Calculated properties

At the DD-r2SCAN + one-dimensional multiphonon theory with HSE06 coupling level, Pd<sub>Ga</sub> in gallium nitride (net spin 3 μB at charge 0 and 2 μB at charge -1) (remark: from an extrapolated curve; depends on where the coupling is taken; such values missed their lab check badly, and real capture can be far faster) shows a direct multiphonon-emission cross section for conduction-band electron capture at 300 K, q = 0 of 1.5e-21 cm².
According to HSE06 + one-dimensional multiphonon theory, the Ti<sub>Si</sub>-V<sub>C</sub> associate in 4H-silicon carbide (on the hexagonal site of C and the quasi-cubic site of Si, net spin 1 μB at charge -1 and 0 μB at charge -2) (remark: depends on where the coupling is taken; such values missed their lab check badly, and real capture can be far faster) has a direct multiphonon-emission cross section for conduction-band electron capture at 300 K, q = -1 of 9.7e-19 cm², a direct multiphonon-emission cross section for conduction-band electron capture at 150 K, q = -1 of 2.3e-19 cm², a direct multiphonon-emission cross section for conduction-band electron capture at 450 K, q = -1 of 2e-18 cm², an electron trapping coefficient at 300 K via direct multiphonon emission, trap charge state -1 prior to capture of 1.9e-11 cm³/s and an E<sub>a</sub> of the electron capture cross section around 300 K, defect initially in charge state -1 of 0.05 eV.
At the HSE06 + one-dimensional multiphonon theory level, V<sub>Hf</sub> in monoclinic hafnium oxide in P2<sub>1</sub>/c (net spin 1 μB at charge -1 and 0 μB at charge -2, in a metastable form at charge -2) (remark: one charge is never the lowest (negative U); one vibration describes it poorly; the host also self-traps holes; from an extrapolated curve; near or past the s-wave limit, so it only shows fast capture; such values missed their lab check badly, and real capture can be far faster) shows a direct multiphonon hole capture cross-section at 300 K, charge state -2 of 1.2e-14 cm², a direct multiphonon hole capture cross-section at 150 K, charge state -2 of 1.2e-14 cm², a direct multiphonon hole capture cross-section at 450 K, charge state -2 of 1.5e-14 cm², a C<sub>p</sub> (300 K, direct multiphonon capture, defect charge q = -2 before capture) of 8.2e-08 cm³/s and an apparent activation energy E<sub>σ</sub> for hole capture at charge -2, from the cross-section near 300 K of 0.01 eV.
According to DD-r2SCAN + one-dimensional multiphonon theory with HSE06 coupling, interstitial Au in alpha-quartz SiO2 in P3221 (net spin 0 μB at charge +1 and 1 μB at charge 0) (remark: one charge is never the lowest (negative U); from an extrapolated curve; near or past the s-wave limit, so it only shows fast capture; such values missed their lab check badly, and real capture can be far faster) has a direct multiphonon-emission cross section for conduction-band electron capture at 300 K, q = +1 of 7.7e-16 cm².
According to HSE06 + one-dimensional multiphonon theory, Os on Si's site in beta-Si3N4 in P63/m (net spin 0 μB at charge 0 and 1 μB at charge -1) (remark: from an extrapolated curve; depends on where the coupling is taken; such values missed their lab check badly, and real capture can be far faster) has a direct multiphonon-emission cross section for conduction-band electron capture at 300 K, q = 0 of 6e-21 cm², a direct multiphonon-emission cross section for conduction-band electron capture at 150 K, q = 0 of 2.4e-21 cm², a direct multiphonon-emission cross section for conduction-band electron capture at 450 K, q = 0 of 2.1e-20 cm², an electron trapping coefficient at 300 K via direct multiphonon emission, trap charge state 0 prior to capture of 8.3e-14 cm³/s and an E<sub>a</sub> of the electron capture cross section around 300 K, defect initially in charge state 0 of 0.06 eV.
At the r2SCAN + one-dimensional multiphonon theory with HSE06 coupling level, Ga<sub>i</sub> in IGZO in P2/m (with its cations ordered, net spin 1 μB at charge +2 and 0 μB at charge +1, in a metastable form at charge +2) (remark: one charge is never the lowest (negative U); the same atoms are lower as another defect; from an extrapolated curve; near or past the s-wave limit, so it only shows fast capture; such values missed their lab check badly, and real capture can be far faster) shows a direct multiphonon-emission cross section for conduction-band electron capture at 300 K, q = +2 of 9.9e-13 cm².
At the DD-r2SCAN + one-dimensional multiphonon theory with HSE06 coupling level, Hf<sub>i</sub> in silicon (net spin 2 μB at charge +2 and 3 μB at charge +1) (remark: the spin is unsure; from an extrapolated curve; other routes probably dominate; such values missed their lab check badly, and real capture can be far faster) shows a direct multiphonon hole capture cross-section at 300 K, charge state +1 of 5.3e-19 cm².
At the DD-r2SCAN + one-dimensional multiphonon theory with HSE06 coupling level, Ru on Ga's site in zinc-blende GaAs in F-43m (net spin 0 μB at charge +1 and 1 μB at charge 0) (remark: other routes probably dominate; such values missed their lab check badly, and real capture can be far faster) shows a direct multiphonon hole capture cross-section at 300 K, charge state 0 of 5.2e-20 cm².
At the r2SCAN + one-dimensional multiphonon theory with HSE06 coupling level, P<sub>O</sub> in magnesium oxide (net spin 0 μB at charge +3 and 1 μB at charge +2) (remark: it has rearranged away from the named sites; a lower electronic state was found; one charge is never the lowest (negative U); the carrier changes its orbital on the way; one vibration describes it poorly; from an extrapolated curve; other routes probably dominate; such values missed their lab check badly, and real capture can be far faster) shows a direct multiphonon-emission cross section for conduction-band electron capture at 300 K, q = +3 of 1.4e-16 cm².
According to HSE06 + one-dimensional multiphonon theory, Cu on Hf's site in HfZrO4 in Pc (net spin 4 μB at charge +1 and 3 μB at charge 0) (remark: one charge is never the lowest (negative U); the same atoms are lower as another defect; the spin is unsure; the host also self-traps holes; from an extrapolated curve; such values missed their lab check badly, and real capture can be far faster) has a direct multiphonon hole capture cross-section at 300 K, charge state 0 of 3.9e-16 cm², a direct multiphonon hole capture cross-section at 150 K, charge state 0 of 3.5e-16 cm², a direct multiphonon hole capture cross-section at 450 K, charge state 0 of 4.2e-16 cm², a C<sub>p</sub> (300 K, direct multiphonon capture, defect charge q = 0 before capture) of 2.9e-09 cm³/s and an apparent activation energy E<sub>σ</sub> for hole capture at charge 0, from the cross-section near 300 K of 0.01 eV.
According to DD-r2SCAN + one-dimensional multiphonon theory with HSE06 coupling, Au<sub>In</sub> in indium phosphide (net spin 3 μB at charge +1 and 2 μB at charge 0) (remark: the spin is unsure; such values missed their lab check badly, and real capture can be far faster) has a direct multiphonon hole capture cross-section at 300 K, charge state 0 of 3.8e-14 cm².
At the r2SCAN + one-dimensional multiphonon theory with HSE06 coupling level, Mn<sub>La</sub> in hexagonal lanthanum oxide in P-3m1 (net spin 2 μB at charge +2 and 3 μB at charge +1) (remark: one charge is never the lowest (negative U); from an extrapolated curve; other routes probably dominate; such values missed their lab check badly, and real capture can be far faster) shows a direct multiphonon-emission cross section for conduction-band electron capture at 300 K, q = +2 of 5.6e-21 cm².